Task: estimate the DFT-PBEsol result for the Pt-Co-Ni compound PtCo$_{3}$Ni in R3m.
Answer: electronic density of states near the Fermi level (within about 0.2 eV) 1.130 states/eV per atom, spin polarization near the Fermi level -71.56 %, modulus of rigidity (Hill average) 116.2 GPa, Young's modulus (Voigt–Reuss–Hill average) 300.3 GPa, elastic tensor component C$_{11}$ 440.1 GPa and elastic tensor component C$_{12}$ 162.7 GPa

Q: What does r2SCAN+D3(BJ) give for Hf2Ta2SSe7 in P3m1?
A: The cell volume per atom is 23.2 A^3/atom.

Task: estimate the r2SCAN+D4 result for RbO$_{4}$Cl in P4$_{2}$/nmc (remark: doubtful: it includes the strain energy of another functional's geometry).
Answer: formation energy from the elements -0.77 eV/atom
Experimentally, RbO4Cl (Pnma) has a formation enthalpy of -104.5 kcal/mol (298 K).

Q: What does PET-OMAD-S (machine-learned potential) give for Nb$_{2}$MoO$_{8}$ (niobium molybdenum oxide) in Cmm2 (+3% isotropic strain within the (001) plane)?
A: The cell volume per atom is 14.6 A^3/atom.